DFT results

With GGA-PBEsol, we obtain for Cl substituting for O in a stack of orthorhombic Hf0.5Zr0.5O2 sandwiched between TiN(111) electrodes (1.6 Å from the electrode's outer plane at interface 1, at a site bonded to 3 Ti + 1 Zr, 6.3×10¹³ per cm²) (remark: one site in one model; the defect moves or rebonds away from this site; not checked against measurements) a formation energy at the electrode's Fermi level (against Cl2 molecules and O2 molecules) of 3.26 eV.
Calculations on V_O in TiN(001)/m-HfO2(010)/TiN(001) with 3.7 additional O/nm² (7.0 Å from the electrode's outer plane at interface 2, in the monoclinic HfO2, at a site bonded to 4 Hf, 9.4×10¹³ per cm²) with HSE06 hybrid DFT (remark: one site in one model; the defect moves or rebonds away from this site; includes another atom's leaving its site; only metastable here; includes a wider rearrangement of the stack; not checked against measurements) yield a formation energy at the electrode's Fermi level (against O2 molecules) of 6.39 eV, a scavenging energy to move this site's O into the electrode (negative if favourable) (on an inner site of the electrode's N, which is pushed towards the interface or into it) of 7.42 eV, a scavenging energy to move this site's O into the electrode (negative if favourable) (in a vacancy of N that the electrode already has) of 2.59 eV and an energy to move this site's O to the nearer interface (negative if favourable) of 4.15 eV.
With LAK, we obtain for La at Zr's lattice site in an m-ZrO2(010) stack between TiN(001) electrodes, excess O 5.5 nm⁻² (2.8 Å from the electrode's outer plane at interface 1, at a site bonded to 7 O, 9.2×10¹³ per cm²) (remark: one site in one model; includes a wider rearrangement of the stack; not checked against measurements) a formation energy at the electrode's Fermi level (against double hcp La and hcp Zr) of 1.00 eV.
Calculations on an O vacancy in a stack of amorphous SiO2 between Ru(0001) electrodes with 1.1 more O per nm² (3.8 Å from the electrode's outer plane at interface 2, in the amorphous SiO2, at a site bonded to 2 Si, 10.5×10¹³ per cm²) with LAK (remark: one site in one model; not checked against measurements) yield a formation energy at the electrode's Fermi level (against O2 molecules) of 5.85 eV, a scavenging energy to move this site's O into the electrode (negative if favourable) (between the electrode's inner atoms) of 6.71 eV and an energy to move this site's O to the nearer interface (negative if favourable) of 2.98 eV.